First-principles data

| Crystal | Method | Remark | Result |
|---|---|---|---|
| Rb2S(110) with a GaAs(110) overlayer, lattice match 2 | r²SCAN+rVV10 with HSE06 band edges | - | valence band offset ΔE_v (positive if lower in the substrate) 1.36 eV; conduction band offset ΔE_c (positive if lower in the substrate) -0.293 eV |
| Bi2O2Se(101) with a NbSe2(0001) overlayer | r²SCAN+rVV10 | this method failed a lab check: work of separation | work of separation (WoS) 0.436 J/m² |
| F-43m GaP(100) on P63mc ZnO(11-20) | r²SCAN+rVV10 | - | work of separation (WoS) 1.60 J/m²; closest atomic contact across the interface 1.89 Å; potential step due to the interface dipole -0.427 eV |
| Au(111) coating on rock salt-type TiN(001) | r²SCAN+rVV10 | - | interfacial cleavage energy 1.76 J/m²; adhesion energy W_ad (capped at twice the metal's surface energy) 1.76 J/m²; Young contact angle θ_Y 63.9 °; interlayer distance at the interface 2.63 Å |
| TaON(111) with a Pt2Si(100) overlayer | r²SCAN+rVV10 | - | closest atomic contact across the interface 1.76 Å; potential step due to the interface dipole 0.545 eV |
| HfC(100)/Nd2O2Te(103) | r²SCAN+rVV10 with HSE06 band edges | this method failed a lab check: a barrier's change between two metals on one substrate; 4f levels left out | n-type SBH 1.46 eV; p-type SBH 0.709 eV |
| CaO(100) with a LiCoO2(0001) overlayer | r²SCAN+rVV10 | - | work of separation (WoS) 1.39 J/m²; closest atomic contact across the interface 1.77 Å; potential step due to the interface dipole -1.11 eV |
| Cu2CdSnTe4(001) with a hexagonal BN(0001) overlayer | r²SCAN+rVV10 | - | work of separation (WoS) 0.283 J/m²; closest atomic contact across the interface 3.24 Å; potential step due to the interface dipole -0.309 eV |